First-principles data

When CsNa2As (space group Fm-3m) is calculated with DFT-r2SCAN, the hole effective mass (harmonic mean over directions) is 0.304 m_e, the elastic constant C11 is 45.82 GPa, the elastic constant C12 is 9.72 GPa and the elastic constant C44 is 0.25 GPa. We ran DFT-r2SCAN on Cu2 Hg1 Se2 Sn1 Te2 (space group P1, no. 1) (ordered, space group P1, 50% unlike pairs) and found that its density of states N(E) averaged over approximately EF ± 0.4 eV is 0.259 states/eV per atom and its ΔE relative to the C2 configuration is 44.94 meV atom⁻¹.